First-principles data

According to r2SCAN, from the Fermi surface, HfNb<sub>2</sub>H<sub>4</sub> in I4<sub>1</sub>/a has a ⟨ω<sub>p</sub>⟩ of 3.63 eV.
According to r2SCAN, from the Fermi surface, Ta<sub>2</sub>Te<sub>3</sub> in C2/m has a ⟨ω<sub>p</sub>⟩ of 1.72 eV.
According to r2SCAN, from the Fermi surface, CsRhPt<sub>3</sub>P<sub>2</sub> in P4/nmm has a ⟨ω<sub>p</sub>⟩ of 3.10 eV.
At the PBEsol, from the Fermi surface level, Rb2AuTl in Fm-3m shows a ⟨ω<sub>p</sub>⟩ of 4.38 eV.
According to r2SCAN+rVV10, from the Fermi surface, Ti3PdN in I4/mcm has a ⟨ω<sub>p</sub>⟩ of 2.48 eV.
At the r2SCAN, from the Fermi surface level, Mn5Si3-type Y<sub>5</sub>Si<sub>3</sub> shows a ⟨ω<sub>p</sub>⟩ of 1.69 eV.
According to r2SCAN, from the Fermi surface, Pd<sub>5</sub>Hg<sub>2</sub>Pb in P4/mmm has a ⟨ω<sub>p</sub>⟩ of 2.33 eV.
According to r2SCAN, from the Fermi surface, LaHCl in P4/nmm has a ⟨ω<sub>p</sub>⟩ of 2.10 eV.
According to r2SCAN, from the Fermi surface, Y2MgCu2 in Cmmm has a ⟨ω<sub>p</sub>⟩ of 4.09 eV.
According to r2SCAN+rVV10, from the Fermi surface, Zr<sub>5</sub>FeSn<sub>2</sub> in I4/mcm has a ⟨ω<sub>p</sub>⟩ of 2.59 eV.
At the r2SCAN+rVV10, from the Fermi surface level, Nb<sub>4</sub>AsPTe<sub>4</sub> in P-3m1 shows a ⟨ω<sub>p</sub>⟩ of 3.15 eV.
According to r2SCAN, from the Fermi surface, Zr2Ni2Sn in P4/mbm has a ⟨ω<sub>p</sub>⟩ of 3.67 eV.
According to r2SCAN, from the Fermi surface, LiGe in I4mm has a ⟨ω<sub>p</sub>⟩ of 8.49 eV.
At the r2SCAN+rVV10, from the Fermi surface level, Na<sub>2</sub>CaHg in P4mm shows a ⟨ω<sub>p</sub>⟩ of 4.33 eV.
At the r2SCAN, from the Fermi surface level, TaMn<sub>2</sub>B<sub>4</sub> in Immm shows a ⟨ω<sub>p</sub>⟩ of 3.99 eV.
At the r2SCAN+rVV10, from the Fermi surface level, Cs3In4Bi4 in I4/mmm shows a ⟨ω<sub>p</sub>⟩ of 3.55 eV.